DFT results

WC predicts that the (1 1 1) surface of Al3Ag [No. 221] (14.1 Å slab) (remark: doubtful) has a density of states within about 0.2 eV of the Fermi level of 0.444 states/eV per atom.
DFT (PBE) gives a Ge_Co^{0} center in L21 MnCo2Ge (32-atom cell, μi = μi(pure element)) (remark: doubtful) a formation energy of 2.37 eV.
PBE+D2 predicts that Ga5Al3N3Sb3As2 [No. 156] (remark: doubtful: it includes the strain energy of another functional's geometry) has a formation energy of -0.06 eV/atom.
DFT (PBEsol) gives Zr2CoNiSi4 [No. 6] a formation energy of -0.62 eV/atom.
DFT (PBEsol) predicts that Cd5MgS5Se [No. 157] has a computed smallest direct gap of 1.286 eV.
DFT (PBEsol) gives the (11-20) surface of FeNiSi4 [No. 166] (5.7 Å slab) (remark: doubtful) a density of states within about 0.2 eV of the Fermi level of 0.511 states/eV per atom.
MACE-MPA-0+D3(BJ) (machine-learned potential) predicts that a P_Te center in indium monotelluride [No. 194] (1 out of 16) has a substitution energy of 0.96 eV.
DFT (PBEsol) gives Ni6CuAu5 [No. 25] a density of 12.93 g/cm³, a mean distance to the nearest neighbour of 2.472 Å, a lattice constant a of 4.224 Å, a lattice constant b of 4.955 Å, a lattice constant c of 8.594 Å and a mean distance from Au to its 6 nearest neighbours of 2.529 Å.
PW91 gives the (10-10) surface of NaSrAs [P-62m] (13.5 Å film) an ionization potential of 2.79 eV.
DFT (PBEsol) predicts that A15 vanadium-gallium (remark: doubtful) has a magnetic moment of 0.12 μB/atom.
r2SCAN+D3(BJ) predicts that ordered Ba0.5Ca0.5SnO3 [No. 225] has a shear modulus (Hill average) of 103.3 GPa, a Young's modulus (Hill average) of 258.5 GPa, a Poisson's ratio (Hill average) of 0.251, a longitudinal speed of sound in a polycrystal of 7.022 km/s, a transverse speed of sound in a polycrystal of 4.048 km/s and an elastic Debye temperature of 562.6 K.
DFT (PBE) predicts that the (11-20) surface of Ga3Al2P2As3 [R3m] (8.0 Å film) has a surface energy of 0.66 J/m2.
DFT (PBE) gives a free-standing 2D crystal of TaMoS4 [No. 59] (1 ML) a density of states within about 0.2 eV of the Fermi level of 0.442 states/eV per atom.
PW91 gives ordered Ta0.6Nb0.4C [No. 8] (remark: doubtful: it includes the strain energy of another functional's geometry) a formation energy of -0.24 eV/atom.
DFT (PBEsol) predicts that a La_Al^{0} center in rhombohedral LAO (40 atoms per supercell) has a mean outward shift of the defect site's first shell of neighbours of 0.263 Å and a largest shift of a host atom of 0.398 Å.
DFT (PBEsol) predicts that the (11-20) surface of ordered Ga0.5Al0.5N [No. 160] (7.8 Å slab) has an ionization potential of 5.67 eV.